Simulation summary

tetragonal CdBeS2 in No. 122 (calculated at 300 K) was studied in DFT (r2SCAN), where its lattice thermal conductivity within one 100 nm grain (a) equals 3.7 W/(m K), its lattice thermal conductivity within one 100 nm grain (b) equals 3.7 W/(m K) and its lattice thermal conductivity within one 100 nm grain (c) equals 2.9 W/(m K).
Within DFT (r2SCAN), orthorhombic Ca2ZnSnO5 in No. 36 (calculated at 300 K) is found to have a lattice thermal conductivity within one 100 nm grain (a) of 6.2 W/(m K), a lattice thermal conductivity within one 100 nm grain (b) of 2.0 W/(m K) and a lattice thermal conductivity within one 100 nm grain (c) of 1.7 W/(m K).
hexagonal Ba3CaFe2O9 in No. 194 (calculated at 600 K) was studied in r2SCAN+U, where its lattice thermal conductivity within one 100 nm grain (a) equals 1.3 W/(m K), its lattice thermal conductivity within one 100 nm grain (b) equals 1.3 W/(m K) and its lattice thermal conductivity within one 100 nm grain (c) equals 1.6 W/(m K).
monoclinic Lu2Si2O7 in No. 14 (calculated at 300 K) was studied in DFT (r2SCAN), where its lattice thermal conductivity within one 100 nm grain (a) equals 4.1 W/(m K), its lattice thermal conductivity within one 100 nm grain (b) equals 3.6 W/(m K) and its lattice thermal conductivity within one 100 nm grain (c) equals 4.1 W/(m K).
hexagonal Pr3WO6Cl3 in No. 176 (calculated at 600 K) was studied in DFT (r2SCAN), where its lattice thermal conductivity within one 100 nm grain (a) equals 1.1 W/(m K), its lattice thermal conductivity within one 100 nm grain (b) equals 1.1 W/(m K) and its lattice thermal conductivity within one 100 nm grain (c) equals 2.5 W/(m K).
rhombohedral ZnSiF6 in No. 148 (calculated at 600 K) was studied in DFT (r2SCAN), where its lattice thermal conductivity within one 100 nm grain (a) equals 2.1 W/(m K), its lattice thermal conductivity within one 100 nm grain (b) equals 2.1 W/(m K) and its lattice thermal conductivity within one 100 nm grain (c) equals 2.6 W/(m K).
Ba3MnRu2O9 in P-3m1 (at 300 K) was studied in r2SCAN+U, where its lattice thermal conductivity within one 100 nm grain (a) equals 3.5 W/(m K), its lattice thermal conductivity within one 100 nm grain (b) equals 3.5 W/(m K) and its lattice thermal conductivity within one 100 nm grain (c) equals 3.2 W/(m K).
tetragonal Nb2Co2AlSb in No. 122 (calculated at 300 K) was studied in DFT (r2SCAN), where its lattice thermal conductivity within one 100 nm grain (a) equals 9.9 W/(m K), its lattice thermal conductivity within one 100 nm grain (b) equals 9.9 W/(m K) and its lattice thermal conductivity within one 100 nm grain (c) equals 8.4 W/(m K).